Simulation summary

monoclinic AlCaLiN2 (P2_1/c) by r2SCAN meta-GGA -> self-trapping energy EST of a hole 0.234 eV, single-particle level of the hole polaron measured from the VBM 0.87 eV
wurtsalt N2ZnZr (P3m1) by r2SCAN meta-GGA (remark: no self-trapped carrier was found) -> self-trapping energy EST of a hole 0.00 eV
orthorhombic Ga2MgN4Si (Pmn2_1) by r2SCAN meta-GGA -> self-trapping energy EST of a hole 0.13 eV, single-particle level of the hole polaron measured from the VBM 0.71 eV
orthorhombic InSe (Pnnm) by r2SCAN meta-GGA (remark: no self-trapped carrier was found) -> self-trapping energy EST of a hole 0.00 eV
tetragonal N2Sr2Zn (I4/mmm) by r2SCAN meta-GGA (remark: no self-trapped carrier was found) -> self-trapping energy EST of a hole 0.00 eV
trigonal As2LaLi3 (P-3m1) by r2SCAN meta-GGA (remark: no self-trapped carrier was found) -> self-trapping energy EST of a hole 0.00 eV
orthorhombic N2SiZn (Pna2_1) by r2SCAN meta-GGA (remark: no self-trapped carrier was found) -> self-trapping energy EST of a hole 0.00 eV
CuZn2GaS4 (I-42m) by r2SCAN meta-GGA (remark: no self-trapped carrier was found) -> self-trapping energy EST of a hole 0.00 eV
mullite-type Al5BO9 by r2SCAN meta-GGA -> self-trapping energy EST of a hole 1.17 eV, single-particle level of the hole polaron measured from the VBM 2.64 eV
B2CS (I-42d) by r2SCAN meta-GGA (remark: no self-trapped carrier was found) -> self-trapping energy EST of a hole 0.00 eV
monoclinic C4N5S3 (P2_1/c) by r²SCAN+rVV10 (remark: no self-trapped carrier was found) -> self-trapping energy EST of a hole 0.00 eV
monoclinic Cu2Ga2SeTe3 (C2) by r2SCAN meta-GGA (remark: no self-trapped carrier was found) -> self-trapping energy EST of a hole 0.00 eV